Task: estimate the r²SCAN+rVV10 result for Na2Ba3(CN2)4 (P21/c).
Answer: ρ_calc 3.97 g cm⁻³, E_compound − E_competing phases -20 meV per atom and cohesive energy 5.50 eV/atom